First-principles data

Crystal & Space group & Case & Functional & Remark & Result \\
\hline
monoclinic hafnium dioxide & - & Hᵢ–Nb_Hf center, net spin 1 μB at charge +1 and 0 μB at charge 0, in a metastable form at charge +1 & HSE06 + one-dimensional multiphonon theory & a lower electronic state was found; one vibration describes it poorly; near or past the s-wave limit, so it only shows fast capture; such values missed their lab check badly, and real capture can be far faster & direct NMP electron capture cross section, 300 K, charge state +1 1.2e-12 cm²; direct NMP electron capture cross section, 150 K, charge state +1 2.4e-12 cm²; direct NMP electron capture cross section, 450 K, charge state +1 7.6e-13 cm²; direct multiphonon electron capture coefficient at 300 K for the defect in charge state +1 1.1e-05 cm³/s; E_σ for electron capture near 300 K, initial charge state q = +1 -0.03 eV \\
Cl_O in a-InGaZnO₄ & - & mean over sites & r2SCAN & a learned potential made the glass; not checked against measurements; some of the neutral vacancies are shallow in r2SCAN, and may ionise in a larger cell & Fermi level, counted upwards from the conduction band minimum, at which the ion takes two electrons and parts into a neutral O vacancy and a distant ion (charge +1) 0.58 eV \\
an adlayer of EtCp on Rh(100) & - & 1.82 nm² cell & RPBE//rev-vdW-DF2 & not checked against measurements; a forced packing, past saturation; lies above a mixture of thinner and denser layers in rev-vdW-DF2 & average formation energy per adsorbed species at 3.3 per square nanometre, relative to CH₄ and H₂ in the gas phase 7.88 eV \\
α-quartz SiO2 & P3221 & P on Si's site next to S on O's site, in its lowest form at each charge & DD-r2SCAN & the pair may not be bound; the supercell may bias an open shell's anisotropy; not checked against measurements & dΔE_f/dε for (001) in-plane biaxial strain (positive in tension), q = +2, ε_F = 0 at the VBM 13 meV/%; lowest slope of formation energy vs. tensile strain among defect orientations, uniaxial stress along [100], charge +2, Fermi level at the valence band maximum -21 meV/%; strain coefficient of the formation energy (tension positive) for uniaxial loading along [100] with free lateral relaxation, most positive over orientations, charge +2, Fermi level at E_V 37 meV/% \\
amorphous In-Ga oxide (In:Ga = 2:1) & - & Ga atom (with a share of the trapped electrons; neighbours O at 1.91, 2.01, 2.09 and 2.29 Å; nearest metal Ga at 2.92 Å; 1.55 Å from the defect) at an O vacancy (charge 0; the missing O was bonded to 2 In and 2 Ga; nearest metals Ga at 1.6 Å, In at 2.1 Å, Ga at 2.2 Å, In at 2.4 Å and Ga at 3.4 Å) & r2SCAN & such values missed their lab check; a learned potential made the glass; the structure isn't a minimum in HSE06 & C_Q(⁷¹Ga) 20.5 MHz; EFG tensor asymmetry 0.74 \\
hexagonal WC (tungsten monocarbide) & P-6m2, No. 187 & Cd impurity, rich limits set by the pure elements or spontaneous vacancies, ignoring other compounds & r2SCAN & this method missed its lab check; this route is in doubt & equilibrium E_a for C-vacancy-assisted diffusion from the ground-state site, W-rich 9.63 eV; Q (V_C mechanism, equilibrium, C-rich, from the most stable site) 11.02 eV \\
(0001) surface of β-Si₃N₄ covered with NH₂ (6.0 nm⁻²) and NH (6.0 nm⁻²) & - & reaction N-Si(NCO)3* + NH3 → N-Si(NCO)2(NH2)* + HNCO (co-reactant's ligand exchange; following N-H* + Si(NCO)4 → N-Si(NCO)3* + HNCO; the grafted Si is bonded to one NH of the surface), 1.50 nm² cell & r2SCAN+rVV10 & other bonds change too & ΔZPVE from isolated reactants to isolated products -0.01 eV \\
H interstitial in amorphous In-Sn-O (In:Sn = 5:1) & - & 155-atom sample no. 4, Fermi level at the conduction band minimum, against ½H2 & r2SCAN & a learned potential made the glass; the activation energy is too high, to judge by measurements on In-Ga-Zn oxides & E_form,min + E_mig (long-range), charge +1 -0.48 eV \\
trigonal Ni₂Al₃ & P-3m1, No. 164 & vacancy-mediated migration of yttrium, on Ni's site, paired with a vacancy of Ni & RPBE on r2SCAN geometries & not checked against measurements; the host rearranges differently round the pair and the lone vacancy; in the lowest pair an atom of Al has filled the Ni vacancy and left its own site empty & E_b(solute–vacancy), with E_b > 0 for attraction 1.46 eV \\
amorphous In-Ga-Zn-O (In:Ga:Zn = 1:4:1) & - & Ga atom (bonded to 5 O; 3.98 Å from the defect) at an O vacancy holding one H (charge -1; as H on metal; the missing O was bonded to 2 Ga and 1 Zn; nearest metals Ga at 1.5 Å, Ga at 1.5 Å, Zn at 2.1 Å, Zn at 3.5 Å and Zn at 3.6 Å) & r2SCAN & not checked against measurements; a learned potential made the glass; metals trap two of the electrons, and in HSE06 such forms are almost never as stable as charge +1; without the cell's charged background, about 0.2 eV higher per unit of positive charge; with the core hole its sign may differ & ΔE_B(Ga 1s, initial state) with respect to the pristine-film Ga average 0.41 eV; initial-state ΔBE(Ga 1s) vs. the same atom without the defect 0.04 eV \\
SiMe3Cl adsorbed on fluorinated rutile GeO2(110), with 5.6 terminal F and 5.6 bridging F per nm² & - & coverage 0.93 per nm², intact & ωB97M-V//r2SCAN+rVV10 & not checked against measurements; depends on the slab's thickness & adsorption energy E_ads (negative = exothermic) -0.45 eV \\
Y₂Si₂O₇ (amorphous) & - & reaction Si-O + NH3 → Si-NH2 + H-O of one molecule with one Si-O bond, at one 1.65 Å bond picked for a low product, with the attacked Si bonded to 4 O, and the leaving O to 1 Si and 2 Y at angles of 92° and 122° to the bond & r2SCAN on r2SCAN+rVV10 geometries & barely checked against measurements; a learned potential made the glass; other bonds change too; probably about 0.2 eV too low, to judge by coupled cluster on molecules; the search is unsure in glasses with a metal; includes the molecule's move from another atom, where it may react more easily & barrier height from the molecule's lowest-energy configuration adjacent to the bond 0.87 eV \\
reaction Ni(acac)* → Ni* + acac* on Al-terminated NiAl(100) & - & acac: acetylacetonate & harmonic transition-state theory on RPBE//rev-vdW-DF2 & the saddle is mainly another motion than the bond's breaking & 200 °C forward rate constant, log10(k/s⁻¹) 10.4; 300 °C forward rate constant, log10(k/s⁻¹) 10.8; 400 °C forward rate constant, log10(k/s⁻¹) 11.1; log10(k_rev/s⁻¹) at 300 °C, per site at unit coverages 8.6 \\
reaction Zr(CH3O)(MeCp)(CH3)* → Zr(CH3O)(MeCp)* + CH3* on Al-terminated D023-ZrAl3(110) & - & - & harmonic transition-state theory on optB88-vdW//rev-vdW-DF2 & the same calculation in rev-vdW-DF2 missed its lab check on barriers & 200 °C forward rate constant, log10(k/s⁻¹) 10.4; 300 °C forward rate constant, log10(k/s⁻¹) 10.9; 400 °C forward rate constant, log10(k/s⁻¹) 11.3; log10(k_rev/s⁻¹) at 300 °C, per site at unit coverages 7.2 \\
Ti-N bond rupture in aqueous solution for the cluster TiF₃-NHTi(OH)₃ (model of the oxidized Ti nitride surface) attacked by HO₂⁻ with its O-O bond left intact & - & 3 further explicit waters, etchant at 1 mol/L, a path on which the metal first binds the new group & ωB97M-V/C-PCM//B3LYP-D4 & this method missed its lab check; the change with temperature is unreliable; the metal has fewer neighbors than in many solids, so may react far more easily than its film; the metal may hold too few waters; ωB97M-V's barriers on metals are below measured ones; forms with a further bridge, which can be much lower, were left out & base-10 logarithm of the per-bond Eyring rate in s⁻¹ at 80 °C and an etchant concentration of 1 mol L⁻¹ 7.3 \\
hexagonal V₂AlC (vanadium aluminium carbide) & P6₃/mmc, No. 194 & B bound to the V vacancy, B next to 3 C & RPBE on rescaled r2SCAN geometries & not checked against measurements & binding energy E_b between the vacancy and the B interstitial (zero-point vibrations omitted, positive if binding is favourable) 1.87 eV; B–vacancy binding energy (relative to interstitial B, positive for attraction, with r2SCAN ZPE correction) 1.84 eV \\